Calculated properties

BaNiRuGe2 (space group I-4m2, tetragonal) by DFT (r2SCAN) (remark: metallic, and in good metals electrons carry most of the heat) → electronic contribution to the thermal conductivity at room temperature (Wiedemann–Franz law) 29 W/(m K), Pugh ratio (K/G) 1.74, longitudinal acoustic velocity 4.21 km/s, transverse wave speed c_T 2.40 km/s, average acoustic velocity 2.67 km/s, T_D 289 K, amorphous limit of the lattice thermal conductivity 0.66 W/(m K)
Zn3(AsO4)2 (space group P21/c) by DFT (r2SCAN) → second-order elastic constant C46 1.1 GPa
SrLaMg2 (space group P4/mmm, tetragonal) by DFT (r2SCAN) → plasma frequency ω_p 1.79 eV, √⟨v_F²⟩ 2.55 ×10⁵ m/s, ρ_0 × λ 42.8 ×10⁻¹⁶ Ω m², lowest plasma frequency ω_p 1.57 eV, largest principal value of ω_p 2.17 eV, ρλ product along the best axis 31.9 ×10⁻¹⁶ Ω m²
KRaAsS4 (space group P2_1/m, monoclinic) by r²SCAN+rVV10 → principal component of the electric field gradient at the potassium site 0.96 ×10²¹ V/m², K-site field-gradient asymmetry parameter 0.81, magnitude of e²qQ/h at the K site 1.40 MHz, highest pure quadrupole resonance frequency of potassium 0.775 MHz, principal component of the electric field gradient at the radium site -13.1 ×10²¹ V/m², Ra-site field-gradient asymmetry parameter 0.25
Mg2Ru5GaP2 (space group P4/mbm) by DFT (r2SCAN) → P 3p PDOS per atom integrated over occupied states 3.3, normalized first moment of the occupied P 3p projected density of states about E_F -5.68 eV
ScOI (space group C2/m, monoclinic) by r²SCAN+rVV10 → Sc 3d PDOS per atom integrated over occupied states 1.3, centre of gravity of the occupied Sc 3d states with respect to the top of the valence band -4.03 eV, O 2p PDOS per atom integrated over occupied states 4.9, centre of gravity of the occupied O 2p states with respect to the top of the valence band -4.41 eV, I 5p PDOS per atom integrated over occupied states 5.3, centre of gravity of the occupied I 5p states with respect to the top of the valence band -1.99 eV
Rb2Pt3US6 (space group Fmmm, orthorhombic) by DFT (r2SCAN) → hole effective density of states (Nv) at room temperature 1.2e+20 per cm³, separation of the two highest valence bands in the VBM spin channel 0.06 eV, energy offset to the valence-band maximum of the other spin channel 0.68 eV
Sc5SnSe4 (space group I4/m) by DFT (r2SCAN) → shear elastic modulus 46.9 GPa, E-modulus 118 GPa, Poisson ratio 0.26, ρ_calc 5.11 g cm⁻³, bulk modulus 80.4 GPa, universal anisotropy index A^U 1.0
La2Au3Ge (space group Pmm2, orthorhombic) by DFT (r2SCAN) → shortest Au–Ge bond length 2.60 Å, first-neighbor distance r(Au–Au) 2.76 Å, shortest La–Au bond length 3.23 Å
Ba3Ag11 (space group Immm, orthorhombic) by DFT (r2SCAN) → imaginary part of the dielectric constant due to interband transitions at 0.5 eV 51, imaginary part of the dielectric constant due to interband transitions at 0.75 eV 47, imaginary part of the dielectric constant due to interband transitions at 1 eV 36, imaginary part of the dielectric constant due to interband transitions at 1.25 eV 25, imaginary part of the dielectric constant due to interband transitions at 1.5 eV 19, imaginary part of the dielectric constant due to interband transitions at 2 eV 11
Sc3Ru2Zn (space group P4/mmm, tetragonal) by DFT (r2SCAN) → reflectance dip wavelength 390 nm, reflectivity at the dip 39 %
SrYIn2 (space group P4/mmm, tetragonal) by DFT (r2SCAN) → unscreened intraband plasma energy 4.61 eV, lowest bulk plasmon energy 11.58 eV, localized surface plasmon resonance quality factor −ε_1/ε_2 at 633 nm 0.10, solar absorptance α_s (opaque) 40 %, VLT (10 nm film) 19 %, spectral width of the hyperbolic regime 0.00 eV